Calculated properties

We ran r2SCAN on the (11-20) surface of BaPd3Au2 in P6/mmm and found that its work function is 3.9 eV.

We ran r2SCAN on the (151) surface plane of Zr-Ir compound ZrIr in Cmcm and found that its surface energy is 1.9 J/m2.

We ran r2SCAN on the (010) surface of TaRu2 in Pnma and found that its surface energy is 3.0 J/m2.

We ran r2SCAN on a neutral N vacancy defect (v$_{N}$) in holmium zinc nitride (Ho$_3$ZnN) in Pnma (remark: 4f moments left out) and found that its change of the net moment by a vacancy is 0.00 μB.

We ran r2SCAN+rVV10 on C11b Zr$_2$Pd and found that its density is 8.07 g/cm³, its energy above competing phases is -38 meV/atom, its cohesive energy is 5.96 eV/atom and its states at Fermi level is 0.60 per eV per atom. In the lab, Zr2Pd (amorphous) shows a density of 7.84 g/cm³ (melt-spun metallic glass, nominal composition).

When Mn5Ge3 in P63/mcm is calculated with r2SCAN, the density is 7.27 g/cm³, the energy above competing phases is -31 meV/atom, the cohesive energy is 3.66 eV/atom and the states at Fermi level is 0.41 per eV per atom.

We ran r2SCAN on an AgHg$_2$BS$_4$(110) slab in Pmn2$_1$ and found that its surface energy is 0.2 J/m2.

We ran r2SCAN+rVV10 on a CS$_2$(111) slab in Cmce and found that its surface energy is 0.1 J/m2.

We ran r2SCAN on tantalum nickel phosphide (TaNi$_7$P$_2$) in I4/mmm and found that its density is 9.16 g/cm³, its energy above competing phases is 33 meV/atom, its cohesive energy is 5.16 eV/atom and its states at Fermi level is 0.76 per eV per atom.

We ran the study of adsorption in HSE06 (starting from r2SCAN+rVV10's structures) on a ullmannite-type IrSbSe(100) slab and found that its adsorption energy of CO by HSE06 is -2.22 eV.

We ran r2SCAN on the (011) surface of MgSbF5 in P21/c and found that its surface energy is 0.4 J/m2.

When Fe4CoIn2 in R-3m is calculated with r2SCAN, the magnetic moment is 1.7 μB/atom.

We ran the study of a defect (r2SCAN, against HSE06's band edges) on the Li interstitial (Li$_{i}$) in B8 BaO and found that its defect's formation energy in mid-gap, under the growth that favours it is 0.50 eV and its interstitial's formation energy in mid-gap, from its element is 0.23 eV.

We ran r2SCAN on Sc3InS in Pnma and found that its density is 4.40 g/cm³, its energy above competing phases is 7 meV/atom, its cohesive energy is 4.62 eV/atom and its states at Fermi level is 0.62 per eV per atom.

We ran r2SCAN on palladium sulfide (Pd$_3$S$_2$) in R32 and found that its density is 7.41 g/cm³, its energy above competing phases is 116 meV/atom, its cohesive energy is 3.90 eV/atom and its states at Fermi level is 0.36 per eV per atom.

When the Ca-Ga compound Ca$_3$Ga$_{11}$ in Immm is calculated with r2SCAN, the calculated band gap is 0.0 eV.

We ran HSEsol on Mg$_{15}$SnTe$_8$S$_8$ in C2 (no spin) and found that its volume is 27 Å³/atom.

We ran r2SCAN on a Ba$_2$Zn(PO$_4$)$_2$(10$\bar{1}$1) slab in P$\bar{3}$m1 (remark: the crystal distorts in a learned potential) and found that its semilocal ionisation energy is 5.37 eV and its semilocal electron affinity is 0.18 eV.

When InSb$_2$Se in P4/mmm is calculated with PBEsol, the bulk modulus is 61 GPa.

When AgCo$_7$Ge$_8$Te$_8$ in P1 is calculated with r2SCAN, the calculated band gap is 0.0 eV.

When the (102) surface of CoNiGa2 in P4/mmm is calculated with r2SCAN, the adsorption energy of O by r2SCAN is -0.01 eV, the adsorption energy of C by r2SCAN is 2.57 eV and the adsorption energy of C less that of O by r2SCAN is 2.58 eV.

We ran r2SCAN on the K-Ba-Pt compound KBa$_3$Pt$_8$ in R3m and found that its formation energy is -0.8 eV/atom.

We ran r2SCAN+rVV10 on PtGe$_7$Te$_{16}$ in I$\bar{4}$ and found that its magnetic moment is 0.0 μB/atom.

We ran r2SCAN+U+rVV10 on Mn$_3$(SeO$_3$)$_4$ in P$\bar{1}$ and found that its exfoliation energy is 22.4 meV/Å².

We ran r2SCAN on the Cl interstitial (Cl$_{i}$) in Hf-Ir compound Hf$_3$Ir in I$\bar{4}$2m and found that its binding energy of one added Cl atom is 0.12 eV, its volume that one added Cl atom takes up is 15.5 Å³ and its change of the cell's net moment with one Cl atom added is -3.43 μB.

When the Ag interstitial (Ag$_{i}$) in Ga$_4$GeSb$_2$Se in I$\bar{4}$2m is calculated with the study of a defect (r2SCAN, against HSE06's band edges), the defect's formation energy in mid-gap, under the growth that favours it is 1.31 eV and the interstitial's formation energy in mid-gap, from its element is 1.31 eV.

When the (101) surface plane of yttrium iridium oxide (Y$_2$IrO$_6$) in P2$_1$2$_1$2$_1$ is calculated with r2SCAN (remark: on (101), next to O and Y), the barrier to splitting gaseous H2 in r2SCAN is 0.042 eV, the barrier to splitting adsorbed H2 in r2SCAN is 0.23 eV, the transition-state energy for splitting H2 in r2SCAN is 0.04 eV and the energy of H2's fragments side by side in r2SCAN is -0.42 eV.

When HgZn$_2$Te$_2$S in Cmc2$_1$ is calculated with r2SCAN+rVV10, the shear modulus is 22 GPa and the Young's modulus is 59 GPa.

When scheelite-type AgTcO4 in I41/a is calculated with the study of doping limits (r2SCAN, against HSE06's band edges), the n-type doping limit below the conduction-band bottom is 0.06 eV.

When TiNi3-type ThPd$_3$ in P6$_3$/mmc is calculated with r2SCAN, the bulk modulus is 149 GPa.

We ran r2SCAN+rVV10 on Ba$_2$Sb$_2$S$_5$ in Pca2$_1$ and found that its bulk modulus is 31 GPa.

When the (102) surface plane of Ca-Ag-Bi compound CaAgBi$_2$ in P4/nmm is calculated with r2SCAN+rVV10 (remark: perhaps lowered by a distortion), the surface energy is 0.6 J/m2.